{"formula": "cubic Ni3VSe4", "sg": "P-43m", "xc": "HSE06", "formation enthalpy [eV/atom]": -0.46}
{"formula": "monoclinic SnZnCu2S2Se2", "sg": "C2", "xc": "HSE06", "formation enthalpy [eV/atom]": -0.56}
{"formula": "HfSiO4", "sg": "I-4m2", "xc": "PBEsol", "remark": "doubtful: two programs disagree under PBEsol", "formation enthalpy [eV/atom]": -3.12, "experiment": "HfSiO4 (hafnon (zircon structure), I41/amd): formation enthalpy = -2050.6 kJ/mol (298 K, drop solution calorimetry)"}
{"formula": "tetragonal TaB2", "sg": "I41/amd", "xc": "r2SCAN", "formation enthalpy [eV/atom]": -0.67, "experiment": "TaB2 (hexagonal, P6/mmm): formation enthalpy = -209.3 kJ/mol"}
{"formula": "Ga2Al2AsP2Sb", "sg": "Cmm2", "xc": "HSE06", "formation enthalpy [eV/atom]": -0.46}
{"formula": "rhombohedral ordered ScSe0.5Te0.5", "sg": "R-3m", "xc": "SCAN+rVV10", "remark": "doubtful: it includes the strain energy of another functional's geometry", "formation enthalpy [eV/atom]": -1.52}
{"formula": "hexagonal Ni5Re", "sg": "P-62m", "xc": "vdW-DF-cx", "formation enthalpy [eV/atom]": -0.02}
{"formula": "rhombohedral InZr2N", "sg": "R-3m", "xc": "rVV10", "formation enthalpy [eV/atom]": -1.06}